First-principles data

## SiO2, recoiling O atom, α-quartz structure, bonded to 2 Si, 180-atom cell at 0 K, kicked along [0.1 0.09 -0.19 1], 54° from pointing at a bonded neighbour, on a line that passes 1.3 Å from the Si atom 1.0 Å ahead, one trajectory after a recoil of 15.7 eV
RPBE on r2SCAN geometries results
remark: not checked against measurements
stored energy of the relaxed damage: 7.64 eV

## bare β-Si3N4(0001), C atom (in CH3; bonded to 3 H, and to Si of the surface; one of 3 alike) of reacted InMe3 (split into In (on N) and 3 × CH3 (on Si)), coverage 0.67 per nm²
r2SCAN on r2SCAN+rVV10 geometries results
remark: the surface is metastable, as it has a lower form; other products may be lower
ground-state Bader charge of C: -0.70 e
Bader atomic charge q(C) in the core-hole final state, hole charge counted: -1.41 e
Bader electrons gained by the adsorbate upon core-hole creation (overestimates the charge transfer): 0.28

## the reaction Ru(PF3)5(g) + 15/2 CH3OH(g) → Ru(s) + 15/2 CO(g) + 5 PH3(g) + 15 HF(g)
rev-vdW-DF2 results
remark: this method missed its lab check, putting depositions too far uphill
electronic reaction energy ΔE_r: 21.14 eV
reaction free energy at 200 °C with each gas at 1 bar: 5.52 eV
reaction free energy at 300 °C with each gas at 1 bar: 2.76 eV
reaction free energy at 400 °C with each gas at 1 bar: 0.00 eV

## In interstitial in a-SiOCN with 11% H, total charge +2, E_F halfway between the band edges, sample mean over cells with the metal at each cell's lowest-energy site
r²SCAN results
remark: not checked against measurements; the glass is a bond-switching model; charge or spin leaves the guest in some cells
formation energy with μ_In = E(bulk In): 3.72 eV
solution energy relative to an isolated In atom: 1.32 eV

## 3C-SiC (No. 216), Sn_C center, electrically neutral
PBEsol (partly with r2SCAN force constants) + T-matrix and Boltzmann transport results
remark: the same calculation in r2SCAN missed its lab check; may not be converged in the phonon mesh
phonon thermal conductivity at room temperature and a defect density of 1 × 10¹⁷ cm⁻³: 478 W/(m·K)
κ_L at room temperature with 1 × 10¹⁸ defects/cm³: 449 W/(m·K)
phononic thermal conductivity at room temperature with 1 × 10¹⁹ defects per cubic centimetre: 349 W/(m·K)
lattice heat conductivity for 1 × 10²⁰ defects per cubic centimetre at room temperature: 166 W/(m·K)

## an adlayer of atomic C on Mo/Si-terminated tetragonal MoSi2(110), 1.25 nm² cell
r2SCAN+rVV10//rev-vdW-DF2 results
remark: not checked against measurements; the surface itself rearranges; lies above a mixture of thinner and denser layers in rev-vdW-DF2; may be far too high, as forms that rebuild the surface were set aside
average formation energy per adsorbate with respect to CH4 and H2 gases, 8.0 adsorbates/nm²: 2.69 eV

## oxygen vacancy (V_O) in amorphous indium gallium zinc oxide with In:Ga:Zn = 2:1:3, independent structural model 6 with 162 atoms
r²SCAN results
remark: a learned potential made the glass; not checked against measurements
mean energy over all O sites relative to the most stable form found, charge +2, each only locally relaxed: 1.56 eV
width (σ) of the energy distribution over all O sites, q = +2, each only locally relaxed: 0.83 eV

## V_Zn close to the interface of amorphous Al2O3 deposited on amorphous InGaZn4O7, within non-crystalline InGaZn4O7, 2.4 Å from interface no. 1
HSE results
remark: one site in one model; the glass itself may hold the carrier; includes a wider rearrangement of the stack; this method missed its lab check
(0/-2) charge transition level above the a-InGaZn4O7 VBM: 0.65 eV

## dissociative electron ionisation of an isolated HfF4(CO) molecule giving neutral HfF3(CO), F⁺ and 2 outgoing electrons
B2GP-PLYP-D3(BJ)//ωB97X-D3(BJ) results
remark: not checked against measurements
thermodynamic threshold energy at 0 K: 23.99 eV

## few-layer WS2 (N = 4, stacking order AbA BcB CbC BaB), stacking notation starts at the bottom, capitals mark anions
DFT-LDA results
remark: not checked against measurements
in-plane lattice constant held at the single-layer value: 3.131 Å
ΔV (top vacuum − bottom vacuum): -159.3 mV
OOP 2D polarization (positive when pointing up): -1.410 pC/m

## sinoite (Si2N2O), H_i–H_i center, charge +1, spin 1/2, about C1 symmetry, nucleus: N with 1 H at 1.06 Å and 3 Si at 1.82 to 1.84 Å, 2.55 Å from the atom with the most spin
PBEsol on HSE06 geometries results
remark: this charge is never the stable one
¹⁴N Fermi contact hyperfine constant: 11.9 MHz
dipolar hyperfine coupling T of ¹⁴N (A∥ = A_iso + 2T): 3.42 MHz
¹⁴N quadrupole coupling constant e²qQ/h: 1.00 MHz
net spin within the atom's Voronoi cell: 0.054 electrons

## H2O adsorbed on fluorinated MgO(111), with 13.1 bridging F per nm², not dissociated, surface concentration 1.09E14 cm-2
r2SCAN+rVV10 results
remark: not checked against measurements
adsorption energy, negative when adsorption is favourable: -0.14 eV

## InP (No. 186), (10-10) IDB*
LDA on r2SCAN geometries results
remark: not checked against measurements
planar fault energy: 186 mJ/m²

## LaNiO3(001)/Pca2_1-Hf0.5Zr0.5O2(001)/LaNiO3(001) heterostructure in short circuit with LaO electrode termination at both interfaces, 8 cation planes thick, ordered alloy, cubic perovskite LaNiO3 strained to fit the film, abrupt single-domain model, polarization counted from cubic fluorite
spin-polarized r2SCAN+rVV10 on geometries relaxed without spin results
remark: the same calculation in HSE06 missed its lab check; the electrode is strained by up to 6.2%; an electrode reconstructed
electron SBH at the interface on the tail side of the polarization vector: 2.97 eV
Φ_n (P pointing toward the interface): 2.66 eV
hole injection barrier at the electrode from which the polarization points away: 1.60 eV
Φ_p (P pointing toward the interface): 1.91 eV

## monoclinic (P21/c) Hf0.5Zr0.5O2 with La on 12.5% and Si on 6.25% of cation sites and compensating vacancies on 3.12% of O sites, stress-free, Hf13Zr13La4Si2O62 SQS supercell, one configuration
r2SCAN+rVV10 results
Born effective charge Z* of La (average): 4.26 e
Born effective charge Z* of Hf (average): 5.04 e
Born effective charge Z* of Zr (average): 5.23 e
Born effective charge Z* of Si (average): 3.80 e
Born effective charge Z* of O (average): -2.55 e

## gas-phase dissociative ionization e⁻ + AlCl(NMe3) → Al(NMe3) + Cl⁺ + 2 e⁻
B2GP-PLYP-D3(BJ)//ωB97X-D3(BJ) results
remark: not checked against measurements
thermodynamic threshold energy at 0 K: 18.03 eV

## Zr(NEt2)4 adsorbed on hydroxylated α-Al2O3(0001), with 15.3 bridging OH per nm², not dissociated, surface concentration 0.73E14 cm-2
RPBE-D3//r2SCAN+rVV10 results
remark: not checked against measurements
adsorption energy, negative when adsorption is favourable: -1.26 eV

## polar orthorhombic (Pca21) Hf0.5Zr0.5O2 with Ca on 3.12% of the cation sites and compensating vacancies on 1.56% of the O sites, (111) film at +2% biaxial strain, one quasi-random Zr16Hf15CaO63 cell, uniform polarization reversal with the polar and spacer layers swapping roles
r2SCAN+rVV10 results
average anion displacement relative to the cations: 0.501 Å
mean effective charge of an anion over its switching displacement: -1.96 e

## NiAl(110) (clean surface), surface Al atom (bonded to 6 Ni and 4 Al, and to O of the adsorbate; level with the adsorbate-free surface's top heavy atom; one of 2 alike) beside reacted H2O2 (split into 2 × OH (on Al and Ni)), θ = 1.08 nm⁻²
r2SCAN on r2SCAN+rVV10 geometries results
remark: other products may be lower
ground-state Bader charge of Al: 1.74 e
Bader atomic charge q(Al) in the core-hole final state, hole charge counted: 0.37 e

## initially bare TiN(100), then modified (added O: 2.8 per nm²), recoil ejection of O from the surface, kick along the outward normal to the O atom, which has 1 O-Ti bond to the surface and is outermost, 0.71 nm² cell at 0 K
r²SCAN results
remark: not checked against measurements
unrelaxed removal energy of neutral O (all atoms fixed): 7.13 eV

## breaking of the Ge-Si bond in a cluster model of SiGe, Ge(SiH3)2F-SiH3, on reaction with OH⁻ in the aqueous phase, extra explicit waters: 3, etchant: 1 M, mechanism: associative
ωB97M-V/SMD//B3LYP-D4 results
remark: this method missed its lab check; ωB97M-V's barriers for Ge and SiGe are far above those from measured etch rates
ΔG‡ at 25 °C (maximum rise in G from the reactants or any prior minimum): 125.7 kJ mol⁻¹
log10 of the pseudo-first-order Eyring rate constant per bond in s⁻¹ at 25 °C and 1 mol/L etchant: -9.2
log_10 of the second-order transition-state theory rate constant per bond in M⁻¹ s⁻¹ (25 °C, dilute limit): -6.1

## gas-phase dissociative ionization e⁻ + Si(OH)2(OEt)2 → Si(OH)(OEt)2⁺ + OH + 2 e⁻
r2SCAN-D4//ωB97X-D3(BJ) results
remark: not checked against measurements
thermodynamic threshold energy at 0 K: 11.79 eV

## anatase TiO2 (No. 141), Mg_i center
DD-RSH-CAM results
remark: a lower state may be missing; this method missed its lab check
ε(2+/+) − E_v: 4.22 eV
E_c − ε(2+/+): 0.44 eV

## silicon (001) (clean, 2x1 reconstruction), band of the Ge-H stretch of GeH bonded to three Si (one mode per cell) at the reacting site after the step AsH3(g) → AsH2* + H* (at neighbouring atoms of two dimers in one row (bare Ge and bare Ge)), 2.4 nm² per periodic cell
GGA-PBEsol results
remark: the product may have lower forms
ν̃_harm: 2027 cm⁻¹